DFT results

Task: estimate the rSCAN result for Ti2 Y1 in #166.
Answer: computed VBM–CBM gap 0.00 eV

Task: estimate the optB88-vdW result for Pt2 Ru1 V1 in #123 (cell parameters taken from VFePt₂).
Answer: computed VBM–CBM gap 0.00 eV

Task: estimate the B1WC result for Br2 Ca3 I1 P1 in #123.
Answer: computed VBM–CBM gap 2.26 eV

Task: estimate the HSE06 result for Bi1 Cl1 In1 La1 S4 in #8.
Answer: computed VBM–CBM gap 2.48 eV

Q: What does HSE06 give for 2H-BaNiO₃ ((0001)-plane biaxial strain: +3%, cell clamped out of plane)?
A: The computed VBM–CBM gap is 3.21 eV.

Task: estimate the HSE06 result for As4 Ba4 Hg1 Zn3 in #1 (cell parameters taken from Ca₄Zn₃HgAs₄).
Answer: computed VBM–CBM gap 0.75 eV

Task: estimate the GW (G0W0@PBEsol) result for Al3 Ga1 In2 N6 in #157.
Answer: computed VBM–CBM gap 2.66 eV

Q: What does r²SCAN give for Al2 As5 Ga2 In1 in #8 (ε_biax = +2.4% in the (010) plane)?
A: The computed VBM–CBM gap is 0.79 eV.